Computed values

sulvanite Cu3NbTe4 (P-43m) by GW (G0W0@r²SCAN) → theoretical direct band gap 1.96 eV, renormalisation factor Z at the valence-band maximum 0.74, quasiparticle residue at the bottom of the conduction band 0.74, theoretical fundamental gap including spin–orbit effects 1.43 eV, theoretical direct band gap with SOC 1.96 eV
CsNaAu (I4/mmm, #139) by r²SCAN → V$_{zz}$(Cs) -3.59 ×10²¹ V/m², η$_{Q}$(Cs) 0.00, magnitude of C$_{Q}$(Cs) 0.298 MHz, Cs NQR frequency ν$_{NQR}$ (highest line) 0.064 MHz, V$_{zz}$(Na) -1.48 ×10²¹ V/m², η$_{Q}$(Na) 0.17
CeBiNpN2 (I4mm) by r²SCAN → DOS(E$_{F}$) (with SOC) 0.44 per eV per atom
K$_{2}$UO$_{2}$Se$_{2}$ (C2/m, #12) by r²SCAN → distance between the nearest uranium and oxygen atoms 1.83 Å, distance between the nearest potassium and oxygen atoms 2.78 Å, distance between the nearest uranium and selenium atoms 2.85 Å
CaY2Ir2 (P4/mbm) by r²SCAN → volume-normalized absorption cross section of a small nanosphere in water (400–700 nm) 15 μm²/μm³, volume-normalized absorption cross section of a small nanosphere in water (700–1350 nm) 5.2 μm²/μm³
ZrIrPdIn (F-43m, #216) by r²SCAN → interband part of Im ε(ω) at a photon energy of 3 eV 17, interband part of Im ε(ω) at a photon energy of 5 eV 12
Sc$_{6}$RhZn$_{2}$ (Immm, #71) by r²SCAN → NN Zn–Zn separation 2.35 Å, distance between the nearest scandium and rhodium atoms 2.67 Å, distance between the nearest scandium and zinc atoms 2.70 Å
Tl$_{2}$Cu$_{2}$ZrS$_{4}$ (C2/m, #12) by r²SCAN shifted to the HSE06 gap → long-wavelength refractive index 3.06, ion-clamped dielectric constant 9.39, index of refraction n for 589 nm light 3.56, birefringence Δn at long wavelengths 0.284, birefringence at a wavelength of 589 nm 0.622, optical absorption edge at 1 μm⁻¹ (direct transitions only) 1.15 eV
NbNiIn (I4mm, #107) by r²SCAN → plasma energy 4.22 eV, RMS Fermi velocity 3.70 ×10⁵ m/s, ρ·λ 11.7 ×10⁻¹⁶ Ω m², minimum unscreened plasma frequency 4.14 eV, highest plasma frequency ω$_{p}$ in any direction 4.37 eV, ρ$_{0λ}$ along the best axis 11.2 ×10⁻¹⁶ Ω m²
VMo$_{2}$Si (P4$_{2}$/mmc, #131) by r²SCAN → Re ε$_{r}$ at 633 nm wavelength 3.5, ε$_{2}$ at 633 nm 39
Mg$_{2}$NiP (Amm2, #38) by r²SCAN → ρλ along the worst axis 23.2 ×10⁻¹⁶ Ω m²
NbV (Pm-3m) by r²SCAN → Re ε$_{r}$ at 633 nm wavelength 0.40, ε$_{2}$ at 633 nm 23
C$_{8}$H$_{2}$Cu$_{2}$N$_{12}$O (C2/c, #15) by r²SCAN+rVV10 → m$_{e}$* 5.10 m_0
Ca$_{2}$Cu$_{5}$Au$_{12}$ (R-3m, #166) by r²SCAN → ρλ along the worst axis 18.9 ×10⁻¹⁶ Ω m²
Sr8SnBi5 (I-4) by r²SCAN+rVV10 (remark: metallic, and in good metals electrons carry most of the heat) → B/G ratio 1.69, longitudinal sound velocity 3.06 km s⁻¹, transverse elastic wave velocity v$_{t}$ 1.76 km s⁻¹, mean sound velocity v$_{m}$ 1.95 km s⁻¹, Debye temperature T$_{D}$ 175 K, minimum lattice thermal conductivity 0.33 W/mK
6H-Ba$_{3}$InIr$_{2}$O$_{9}$ by r²SCAN → DOS(E$_{F}$) (with SOC) 0.27 per eV per atom
Zr3ZnN (Cmcm) by r²SCAN → zirconium 4d density of states at the Fermi energy per eV per zirconium atom 0.91, zinc 3d density of states at the Fermi energy per eV per zinc atom 0.028, nitrogen 2p density of states at the Fermi energy per eV per nitrogen atom 0.048
C$_{15}$H$_{12}$N$_{6}$OPbS$_{2}$ (P-1, #2) by r²SCAN+rVV10 shifted to the HSE06 gap → optical absorption edge at 1 μm⁻¹ (direct transitions only) 3.28 eV, theoretical absorption threshold measured from the band-gap energy 0.06 eV, optical absorption edge at 10 μm⁻¹ (direct transitions only) 3.94 eV, direct absorption coefficient at 589 nm 0.00 per μm, maximum theoretical PV efficiency for a 0.5-micrometer-thick absorber (direct absorption only) 2.3 %
Y$_{6}$In$_{5}$Ga (Cmmm, #65) by r²SCAN → reflectivity for light of wavelength 450 nm 63 %, reflectivity for light of wavelength 550 nm 61 %, reflectivity for light of wavelength 633 nm 61 %, reflectivity for light of wavelength 650 nm 61 %
Ti2Ir5ZnB2 (P4/mbm) by r²SCAN → magnetic moment per atom 0.00 μB/atom
BaYGaS$_{4}$ (P2$_{1}$/m, #11) by r²SCAN+rVV10 shifted to the HSE06 gap → long-wavelength refractive index 2.32, ion-clamped dielectric constant 5.39, index of refraction n for 589 nm light 2.43, birefringence Δn at long wavelengths 0.079, birefringence at a wavelength of 589 nm 0.080, constringence 17
Gd$_{2}$GeO$_{4}$(CO$_{3}$) (P-1, #2) by r²SCAN → largest magnetic moment from the spin density integrated over an atomic sphere 6.88 Bohr magnetons
Ca$_{2}$Pt$_{2}$In$_{3}$Ge (Cm, #8) by r²SCAN → interband part of Im ε(ω) at a photon energy of 0.5 eV 46, interband part of Im ε(ω) at a photon energy of 0.75 eV 35, interband part of Im ε(ω) at a photon energy of 1 eV 32, interband part of Im ε(ω) at a photon energy of 1.25 eV 22, interband part of Im ε(ω) at a photon energy of 1.5 eV 21, interband part of Im ε(ω) at a photon energy of 2 eV 16
Ba$_{2}$Pd$_{3}$Ga$_{4}$Sn (P-4m2, #115) by r²SCAN → mean Ba Bader volume 25.4 Å³, mean Pd Bader volume 23.9 Å³, mean Ga Bader volume 18.6 Å³, mean Sn Bader volume 25.6 Å³
Sc$_{2}$Pd$_{2}$Au (P4/mbm, #127) by r²SCAN → volume per atom 18.1 Å^3/atom
Y$_{4}$Co$_{7}$Si$_{6}$ (Im-3m, #229) by r²SCAN → plasma energy 2.22 eV, RMS Fermi velocity 2.17 ×10⁵ m/s, ρ·λ 23.1 ×10⁻¹⁶ Ω m², spin polarization of the current -4 %
ScAuSi (Pnma, #62) by r²SCAN → V$_{zz}$(Sc) -1.07 ×10²¹ V/m², η$_{Q}$(Sc) 0.64, magnitude of C$_{Q}$(Sc) 5.69 MHz, Sc NQR frequency ν$_{NQR}$ (highest line) 1.17 MHz, V$_{zz}$(Si) 2.89 ×10²¹ V/m², η$_{Q}$(Si) 0.52
C$_{5}$H$_{13}$ClN$_{2}$O (P2$_{1}$, #4) by r²SCAN+rVV10 → magnitude of C$_{Q}$(Cl) 5.24 MHz, Cl NQR frequency ν$_{NQR}$ (highest line) 2.85 MHz
Ca$_{2}$Cu$_{3}$Al$_{5}$ (Ibam, #72) by r²SCAN → volume-normalized absorption cross section of a small nanosphere in water (400–700 nm) 23 μm²/μm³, volume-normalized absorption cross section of a small nanosphere in water (700–1350 nm) 4.6 μm²/μm³
MgAgZnGa$_{2}$ (Cmcm, #63) by r²SCAN → shear modulus G 23.1 GPa, E 62.4 GPa, Poisson's ratio 0.35, density ρ 6.41 g/cm³, inverse volume compressibility 70.2 GPa, A$_{U}$ 0.88
Ba8SrAu4 (C2/m) by r²SCAN → DOS(E$_{F}$) (with SOC) 0.76 per eV per atom
NdOsO$_{4}$ (Pna2$_{1}$, #33), Os-189 Mossbauer data by r²SCAN → site-averaged isomer shift δ$_{IS}$ referenced to a ¹⁸⁹Ir source 0.02 mm/s